Within r2SCAN ΔSCF, Tc on Ga's site in zinc-blende GaAs (F-43m) (charge 0, atom: As with 1 Tc at 2.39 Å and 3 Ga at 2.47 Å, 2.4 Å from the defect) (remark: such values missed their lab check; one k-point can split like atoms by about 0.3 eV) is found to have an As 3d core-level binding energy shift from the defect-free crystal of -0.12 eV, an initial-state component of the arsenic 3d XPS chemical shift, referenced to the defect-free host of -0.05 eV and a final-state contribution to the As 3d core-level shift relative to the perfect crystal of -0.07 eV.
As at the Si position adjacent to S at the C position in 4H-SiC (4H polytype, charge +1, on the Si site with 4 C at 1.89 to 1.90 Å and the C site with 4 Si at 1.88 to 1.90 Å, atom: As with 3 C at 1.92 Å, 3 Si at 2.51 to 2.52 Å and 1 S at 2.67 Å, part of the defect) was studied in PBEsol ΔSCF on r2SCAN geometries (remark: such values missed their lab check), where its As 3d BE shift referenced to the arsenic-on-silicon defect with charge +1 equals -1.41 eV.